Compound & Space group & Case & Theory & Remark & Result \\
\hline
OH-terminated m-ZrO$_{2}$(001) (7.5 bridging OH nm⁻²) & - & N atom (in C7H12HfNO; bonded to 2 C and Hf; accepting an H bond from O) of the adsorbed product of the step O-Hf(C5H5)(NMe2)2* + H2O → O-Hf(C5H5)(NMe2)(OH)* + HNMe2 (earlier: HfCp(NMe2)3 binds at O-H and loses NMe2 as HNMe2), coverage 0.93 per nm² & r2SCAN ΔSCF on r2SCAN+rVV10 geometries & its lab check passed, but had no case like this; the product may have lower forms & E$_{B}$(N 1s) (adsorbate-free surface E$_{vac}$ = 0, calibrated to one experimental line) 402.33 eV \\
amorphous In-Ga-Zn-O (In:Ga:Zn = 3:2:1) & - & In atom (bonded to 5 O; to 6 O without the defect; 2.88 Å from the defect) at an O vacancy holding one H (charge -1; as H on metal; the missing O was bonded to 2 In and 2 Ga; nearest metals Ga at 1.7 Å, Ga at 1.9 Å, In at 2.9 Å, In at 3.4 Å and In at 3.4 Å) & HSE06 on r2SCAN geometries & such values missed their lab check, which had only other elements; a learned potential made the glass; it may ionize in a larger cell; metals trap two of the electrons, and in HSE06 such forms are almost never as stable as charge +1; includes a lasting rearrangement of the glass & QCC C_Q for In-115 -241 MHz \\
bare rutile SnO2(110) & - & ordered monolayer of the carboxylic acid C12H22O2 (R-COOH → RCOO* + H*, R = undec-10-enyl, H* on a surface anion) & rev-vdW-DF2 & not checked against measurements; sensitive to the slab's thickness; a small difference, which magnifies errors; at one density or more, not every molecule is bonded to the surface; at one density or more, protons moved, so the layer isn't quite the equation's product & incremental reaction energy per added molecule (3.11 → 4.66 nm⁻², negative if exothermic) -1.6 eV \\
N substituting for O, with H added, near the a-Al$_{2}$O$_{3}$/a-InGa$_{3}$Zn$_{2}$O$_{8}$ interface & - & 0.2 Å into the amorphous InGa3Zn2O8 from interface 1 & HSE & one site in one model; a nearby site is lower; a lower state of another sort isn't counted; includes a wider rearrangement of the stack; an unsure charge correction; the passivant doesn't stay bonded at the defect; its depth differs with its charge; not checked against measurements & E$_{b}$(H) referenced to H interstitial 5.5 Å inside a-InGa$_{3}$Zn$_{2}$O$_{8}$, bound > 0, E$_{F}$ = E$_{V}$ of a-InGa$_{3}$Zn$_{2}$O$_{8}$ 0.57 eV \\
outward diffusion of F at the stepped Rh(211) surface & - & the most weakly bound atom of an adsorbed layer of 5.6 F atoms/nm² (4 per cell), with the others left on the surface, from its most stable site up to 2.15 Å deep to that on the surface & r2SCAN+rVV10 on rescaled rev-vdW-DF2 geometries & not checked against measurements; the slab may have a lower magnetic state; metastable, as a structure with a displaced host atom lies lower; the saddle leads to a state with a displaced host atom & overall barrier height excluding zero-point energy 0.01 eV \\
trigonal SiO$_{2}$ (silica) & P3$_{1}$21 & (11-20) surface, α-quartz structure, 17.2 Å slab, relaxed in the 1×1 cell, a corrugated cut whose sides interlock by 1.41 Å, with O outermost on both sides, on one of the slab's two faces, for the O atom 1.64 Å below the outermost atom & r²SCAN & may depend on the slab's thickness; the slab may have begun to change phase, so it may depend on the thickness; the clean faces are a reconstruction, which may need heat to form & z − z$_{bulk}$ (z along the outward surface normal) 0.05 angstrom; lateral atomic relaxation from the bulk-truncated position 0.14 angstrom; Bader effective charge Q -1.61 e; closest O-Si contact 1.62 angstrom \\
third transition state in the aqueous cleavage of the Si-O bond of Si(OH)3-OH by HF & - & 4 further explicit waters, etchant at 1 mol/L, associative path; at this point: Si-O breaks & ωB97M-V/SMD//B3LYP-D4 & - & Wiberg index of the scissile Si–O bond to the leaving group 0.19; intrinsic atomic orbital partial charge on the central silicon atom 1.96 e; charge of the departing O atom in the intrinsic atomic orbital basis -0.77 e \\
w-aluminum nitride & - & Mg$_{Al}$–V$_{Al}$ complex, net spin 3 μB at charge -1 and 2 μB at charge -2 & r²SCAN & the spin is unsure; the pair isn't bound at some charges; such values missed their lab check & spectral width of the emission at T = 0 K (e⁻ capture, initial q = -1) 0.46 eV; 0 K emission peak width (FWHM) for capture of a VBM hole by the -2 charge state 0.47 eV \\
β-phase Si$_{3}$N$_{4}$(0001) at coverages of 6.0 NH$_{2}$ nm⁻² and 6.0 NH nm⁻² & - & reaction N-H* + BMe3 → N-BMe2* + CH4 (first ligand exchange), 1.50 nm² cell & r2SCAN+rVV10 & - & ε$_{HOMO}$ of the starting slab relative to the vacuum level -4.24 eV; energy of the slab's lowest unoccupied state relative to the vacuum level before reaction -0.54 eV; change in the slab's outward dipole per supercell on going from the initial surface to the saddle point -0.30 e Å \\
perovskite (SrZrO$_{3}$)_8 containing 6 substitutional Sn at Zr positions & - & one quasi-random cell, stress-free, space group P21/m, pseudocubic axes a ≤ b ≤ c & GGA-PBEsol & the same calculation in r2SCAN+rVV10 missed its lab check & soft-mode frequency ω$_{s}$ in the a direction 146 cm⁻¹; frequency of the soft mode polarized along b 117 cm⁻¹; soft-mode frequency along the c axis 146 cm⁻¹; soft-mode fraction of the ionic dielectric tensor component ε$_{ion}$,aa 0.17; soft-mode fraction of the ionic dielectric constant along b 0.12; relative contribution of the soft mode to the lattice dielectric constant along c 0.11 \\
Mo(110) (clean) & - & loss peak (mostly the C-H stretch of CH3 bonded to C; the higher in wavenumber of 2 such) in the infrared difference spectrum (after less before, reacting groups only, field normal to the surface, 20 cm-1 line width) of the step Et* → CH2=CH2* + H* (earlier: Et is adsorbed alone), 1.1 nm² cell & r2SCAN+rVV10 & not checked against measurements; the product may have lower forms & decrease in IR intensity per cell (single-line equivalent, matched by peak height) 6.9 km/mol \\
Cl impurity at the (11-23) symmetric tilt boundary with [1-100] tilt axis in hexagonal close-packed Ru & - & most stable interstitial site, one solute atom per 0.83 nm² & r²SCAN & this method missed its lab check & E$_{seg}$ relative to a substitutional site in bulk Ru (negative if bound) -1.14 eV \\
an O vacancy holding one H in amorphous In-Si oxide (In:Si = 14:1) & - & 9 sampled sites that can trap electrons, Fermi level at the conduction band minimum & r²SCAN & a learned potential made the glass; not checked against measurements & fraction of sites where charge state +1 has the lowest formation energy 100 % \\
gaseous MoCl4(NCMe)2 & - & name: bis(acetonitrile)tetrachloromolybdenum & G0W0@ωB97X-D3(BJ)//ωB97X-D3(BJ) & not checked against measurements & IE of occupied level 19, numbered from the top with degenerate levels merged 23.1 eV; IE of occupied level 20, numbered from the top with degenerate levels merged 23.5 eV; IE of occupied level 21, numbered from the top with degenerate levels merged 25.9 eV; IE of occupied level 22, numbered from the top with degenerate levels merged 30.1 eV \\
initially clean RuAl(110) after adsorption of 4.0 O atoms per nm² & - & 1.00 nm² cell & r2SCAN+rVV10 & a rebuilt layer, which a real surface needn't reach; from a provisional projection; r2SCAN+rVV10's magnetism here may be an artefact & mean ICOHP per O-Al bond, added O with 3 Al neighbors -5.17 eV; mean ICOBI per O–Al bond, added O with 3 Al neighbours 0.51 \\
a-InGaO (In:Ga = 1:2) & - & O atom (bonded to 1 In and 2 Ga at 1.85 to 2.28 Å), defect-free, quenched sample 3 & HSE06 on r2SCAN geometries & such values missed their lab check; a learned potential made the glass & ¹⁷O quadrupole coupling constant (C_Q) 3.08 MHz \\
hexagonal Hf (hafnium) & P6$_{3}$/mmc & Ga$_{Hf}$ defect & PBEsol on r2SCAN geometries & not checked against measurements & Ga defect formation energy (reference: elemental bulk Ga) -0.66 eV \\
V_O–2H complex near the HfO$_{2}$/Ge(001) interface & - & 0.4 Å into the amorphous HfO2 from interface 1, the upper (001) face of Ge against HfO2 & HSE & one site in one model; its rebonding leaves an atom further out short of a bond & net spin magnetic moment in charge state -2 0.00 Bohr magnetons \\
F-43m GaSb containing 5.5×10²⁰ cm⁻³ of Y_Ga defects (3.12% of Ga sites) & - & periodic array of neutral dopants, at the undoped r2SCAN+rVV10 lattice, site symmetry 3m, no spin-orbit coupling & TASK on r2SCAN geometries & not checked against measurements; another form is close in energy, and other methods may prefer it & L-valley offset from the conduction band edge in the undoped material 0.225 eV; change in L-valley energy upon doping, measured from the conduction band edge -0.076 eV; Δ-valley energy at 0.81 Γ–X relative to the CBM (undoped) 0.684 eV; Δ(E$_{valley}$ − E$_{c}$), doped minus undoped, for the CB valley at 0.81 of Γ→X -0.240 eV \\
cubic ScN (scandium nitride) & Fm-3m & in shear on (111) along [11-2], other stresses relaxed & r²SCAN & not checked against measurements; approximate; only a few wavevectors were tested & Cauchy stress at the first lattice instability (soft-phonon type) 15.0 GPa; shear strain (engineering) at the first loss of stability 9.2 % \\
hexagonal gallium nitride & - & S$_{N}$–V$_{N}$ complex, charge +1, spin 1/2, about C1 symmetry, nucleus: N with 4 Ga at 1.93 to 1.95 Å, 1.93 Å from the atom with the most spin & r2SCAN on HSE06 geometries & - & ¹⁴N NQCC 0.28 MHz; Voronoi atomic spin population ρ 0.065 electrons \\
a shorted capacitor of polar (Pca21) Hf0.5Zr0.5O2 (001) between Mo(110) electrodes & - & 8 cation planes thick, ordered alloy, bcc Mo strained to fit the film, abrupt single-domain model, polarization counted from cubic fluorite, with 1 O added for each outermost cation at its top interface, polarized toward the top interface & TASK on r2SCAN+rVV10 geometries & not checked against measurements & top-contact Schottky barrier for electrons minus that of the stoichiometric contact 0.09 eV \\
Si(100)-(2×1) with Br-saturated dimers (1 Br on each dimer Si) & - & one impact of a neutral 25 eV Kr atom, incident along the normal, aimed at a point 0.1 Å from the highest Si atom, on a line that passes 0.77 Å from Br 2.1 Å above the top and 0.10 Å from Si at the top, slab at 0 K, at the moment of the greatest force on the projectile & r2SCAN+rVV10 on r2SCAN geometries & not checked against measurements; one trajectory, not a mean & potential energy referenced to the undisturbed surface and a distant projectile 11.47 eV \\
Co_Zr point defect in suspended monolayer 1T-ZrS$_{2}$ & - & - & rev-vdW-DF2 & such values missed their lab check & (2+/+) defect level above the top of the valence band -0.52 eV; (2+/+) defect level below the bottom of the conduction band 1.66 eV; CTL (+2/+1) w.r.t. vacuum -7.12 eV; (+/0) defect level above the top of the valence band -0.03 eV; (+/0) defect level below the bottom of the conduction band 1.17 eV; CTL (+1/0) w.r.t. vacuum -6.62 eV \\